Simulation summary

densified form of amorphous SiO2, one He atom, site of lowest insertion energy in one supercell, nearest atom of the unperturbed glass 2.86 Å from its center, tightest contact He–O 2.87 Å by PBE0-D3(BJ) on r²SCAN+rVV10 geometries (remark: not checked against measurements; the glass is a bond-switching model) → solution energy (relative to the free gas, negative if bound) -0.03 eV
amorphous InGaZnO4 surface with 6.9 OH nm⁻², etch step *In + *OH + HF(g) + H2O(g) → *In-F + H2O(g) + H2O(g) (HF turning OH into H2O, with H2O as the proton's relay, with its F going to In), 1.16 nm² supercell by ωB97M-V//r²SCAN+rVV10 (remark: not checked against measurements; one patch of a glass that a learned potential made; the surface is metastable, as it has a lower form) → ΔEco-ads of the two molecules prior to reaction (negative means binding) -1.54 eV, reaction energy from the separated reactants to the separated products -0.44 eV, ΔE_rxn (separated reactants → adsorbed products, before desorption) -1.60 eV, total desorption energy of both volatile products 1.16 eV